r²SCAN-D4//ωB97X-D3(BJ) run on gas-phase dissociative electron attachment e⁻ + Ge(CH2tBu)Cl3 → Ge(CH2tBu)Cl2 + Cl⁻ (remark: not checked against measurements) finished: thermochemical threshold energy at 0 K = 0.30 eV